Calculated properties

Formula  Symmetry  Case  Theory  Remark  Result
InSiO3  P-31m  -  r2SCAN meta-GGA  -  lattice thermal conductivity along a at 300 K by the Boltzmann equation in r2SCAN 28.91 W/(m K); lattice thermal conductivity along b at 300 K by the Boltzmann equation in r2SCAN 28.91 W/(m K); lattice thermal conductivity along c at 300 K by the Boltzmann equation in r2SCAN 19.07 W/(m K); free path beyond which half of the heat is carried at 300 K by the Boltzmann equation in r2SCAN 302.1 nm; mean lattice thermal conductivity with one isotope of each element at 300 K by the Boltzmann equation in r2SCAN 25.68 W/(m K); share of the heat-carrying phonons' scattering that is by four-phonon collisions at 300 K by the Boltzmann equation in r2SCAN 3.5 %
Ce2Tc  I4/mmm, No. 139  -  r2SCAN meta-GGA  -  shear modulus 28 GPa; Young's modulus 76 GPa
Cs2Li2GeO4  P-1, No. 2  -  r2SCAN meta-GGA  -  share of the positive part of the expansion at 300 K that modes with a negative Grüneisen parameter cancel, by r2SCAN 0.00 %; mean linear thermal expansion at 300 K in the full quasi-harmonic approximation by r2SCAN 20.1 10⁻⁶/K; product of Young's modulus and the square of r2SCAN's mean linear expansion at 300 K 17.4 J/(m³ K²)
Sn2O3  R-3, No. 148  -  r2SCAN+rVV10  -  density 5.64 g/cm³; energy above competing phases 85 meV/atom; cohesive energy 4.77 eV/atom
Fe5Co3  Im-3m, No. 229  -  r2SCAN meta-GGA  -  share of the positive part of the expansion at 300 K that modes with a negative Grüneisen parameter cancel, by r2SCAN 0.00 %; mean linear thermal expansion at 300 K in the full quasi-harmonic approximation by r2SCAN 9.7 10⁻⁶/K
hexagonal Mg3BN3  -  -  strained cells' levels (r2SCAN, without spin-orbit coupling)  -  holes' deformation potential 2.0 eV
Ca2Ge3O8  C2/m, No. 12  -  Boltzmann equation in r2SCAN  -  share of the lattice thermal conductivity that is tunnelling between modes at 300 K by the Boltzmann equation in r2SCAN 6.38 %; ratio of the best direction's lattice thermal conductivity to the worst's at 300 K by the Boltzmann equation in r2SCAN 1.66; lattice thermal conductivity in r2SCAN at 300 K in the worst direction 6.07 W/(m K); mean width of the phonons, as a share of their frequency, at 300 K by the Boltzmann equation in r2SCAN 2.51 %; mean lattice thermal conductivity at 300 K by the Boltzmann equation in r2SCAN 7.59 W/(m K)
LaMoO3  Pnma, No. 62  temperature: 300  r2SCAN+U  -  share of the heat-carrying phonons' scattering that is by four-phonon collisions at 300 K by the Boltzmann equation in r2SCAN+U 7.5 %; free path beyond which half of the heat is carried at 300 K by the Boltzmann equation in r2SCAN+U 50.1 nm
GeSi2O6  C2  temperature: 300  r2SCAN meta-GGA  -  lattice thermal conductivity in its best direction at 300 K by the Boltzmann equation in r2SCAN 9.75 W/(m K); mean lattice thermal conductivity with one isotope of each element at 300 K by the Boltzmann equation in r2SCAN 6.69 W/(m K); share of the heat-carrying phonons' scattering that is by four-phonon collisions at 300 K by the Boltzmann equation in r2SCAN 31.7 %; free path beyond which half of the heat is carried at 300 K by the Boltzmann equation in r2SCAN 22.9 nm; lattice thermal conductivity along a at 300 K by the Boltzmann equation in r2SCAN 4.77 W/(m K); lattice thermal conductivity along b at 300 K by the Boltzmann equation in r2SCAN 5.40 W/(m K)
CuAu-ordered In0.5Al0.5As  P-4m2, No. 115  -  AMSET without the carriers' screening of phonons (r2SCAN's bands fitted to HSE06's, with spin-orbit coupling)  -  mobility of electrons at 600 K by AMSET 641 cm²/(V s); Seebeck coefficient with 10¹⁹ electrons per cm³ at 600 K by AMSET -132 μV/K; mobility of electrons at 600 K by AMSET along the second-best axis 761 cm²/(V s); rate at which polar phonons scatter electrons in the pure crystal at 600 K 23.0 per ps; share of polar phonons in the pure crystal's scattering of electrons at 600 K 95 %; conductivity with 10¹⁹ electrons per cm³ at 600 K by AMSET 557 S/cm
Cu2ZnSnTe3Se  Cm  -  r2SCAN+rVV10  -  free path beyond which half of the heat is carried at 300 K by the Boltzmann equation in r2SCAN 136.3 nm; share of the heat-carrying phonons' scattering that is by four-phonon collisions at 300 K by the Boltzmann equation in r2SCAN 15.0 %
Ba2GeS4  Pnma  -  r2SCAN with the gap of HSE06, with independent particles  -  film's extinction coefficient k at 532 nm 0.00; film's refractive index n at 532 nm 2.33
HfGe2O6  P-31m, No. 162  -  r2SCAN+rVV10  -  net magnetic moment 0.00 μB/atom
CoRu6Si  P4/mmm  (112) surface  r2SCAN meta-GGA  -  surface energy 2.08 J/m2
Ti3Ge  P63/mmc, No. 194  -  GGA-PBEsol  -  density 5.79 g/cm³; energy above competing phases 49 meV/atom; states at Fermi level 0.89 per eV per atom
V2SiO4  Fd-3m, No. 227  -  r2SCAN+U with independent particles and r2SCAN+U's gap, at long wavelengths  -  long-wave birefringence by independent particles 0.012; long-wave refractive index by independent particles 2.12
As2Te2Se  R-3m, No. 166  temperature: 900, bands: hse06, carriers: holes, doping: 19  AMSET without the carriers' screening of phonons (r2SCAN's bands fitted to HSE06's, with spin-orbit coupling)  -  share of polar phonons in the pure crystal's scattering of holes at 900 K 77 %; rate at which polar phonons scatter holes in the pure crystal at 900 K 136.7 per ps; Seebeck coefficient with 10¹⁹ holes per cm³ at 900 K by AMSET 445 μV/K
K2CuTaSe4  Fddd  -  r2SCAN meta-GGA  -  net magnetic moment 0.00 μB/atom
Cd3BeSe4  P-43m, No. 215  -  r2SCAN meta-GGA  -  electronic permittivity by r2SCAN 6.31
Al2S3  R-3c, No. 167  -  AMSET without the carriers' screening of phonons (r2SCAN's bands fitted to HSE06's, with spin-orbit coupling)  -  mobility of holes at 600 K by AMSET 9 cm²/(V s); peak power factor with holes at 600 K by AMSET 11.9 μW/(cm K²); Seebeck coefficient with 10¹⁹ holes per cm³ at 600 K by AMSET 472 μV/K; peak figure of merit with holes at 600 K for an assumed lattice 0.51; mobility of holes at 600 K by AMSET along the second-best axis 9 cm²/(V s); rate at which polar phonons scatter holes in the pure crystal at 600 K 182.5 per ps
Cu2ZnO4  I41/amd, No. 141  -  Boltzmann equation in r2SCAN  -  share of the lattice thermal conductivity that is tunnelling between modes at 300 K by the Boltzmann equation in r2SCAN 2.00 %; ratio of the best direction's lattice thermal conductivity to the worst's at 300 K by the Boltzmann equation in r2SCAN 4.65; lattice thermal conductivity in its worst direction at 300 K by the Boltzmann equation in r2SCAN 6.99 W/(m K); mean width of the phonons, as a share of their frequency, at 300 K by the Boltzmann equation in r2SCAN 1.20 %; mean lattice thermal conductivity in r2SCAN at 300 K 23.98 W/(m K)
NaAg3Ga2  P6/mmm, No. 191  (20-21)-oriented surface  r2SCAN meta-GGA  -  work function 3.96 eV
Y4ZnGa3  Imm2, No. 44  gap: HSE06, wavelength: 365, period: 100, width: 30, height: 150  an index that was given by hand  with an index that was given by hand  wire-grid extinction ratio at 365 nm 21.9 dB; wire-grid transmittance at 365 nm 65 %; film's refractive index n at 365 nm 1.69; film's extinction coefficient k at 365 nm 2.52
InGaF6  R-3  -  r2SCAN+U  -  formation energy -2.88 eV/atom